Simulation summary

formula & space group & theory & result \\
\hline
Ag$_5$Cl$_{12}$In$_2$ & C2/m & r2SCAN+rVV10 & rms vibrational amplitude of Ag in the a direction at 298 K 0.231 Å; Ag rms displacement from equilibrium along b, ⟨u_b²⟩^(1/2), at 298 K 0.143 Å; square root of the c-axis mean-square displacement (MSD) of Ag at 298 K 0.205 Å; rms vibrational amplitude of In in the a direction at 298 K 0.164 Å; In rms displacement from equilibrium along b, ⟨u_b²⟩^(1/2), at 298 K 0.125 Å; square root of the c-axis mean-square displacement (MSD) of In at 298 K 0.148 Å \\
calcium-ferrite-type CaCr$_2$O$_4$ & - & r2SCAN+U & rms vibrational amplitude of O in the a direction at 298 K 0.065 Å; O rms displacement from equilibrium along b, ⟨u_b²⟩^(1/2), at 298 K 0.062 Å; square root of the c-axis mean-square displacement (MSD) of O at 298 K 0.065 Å \\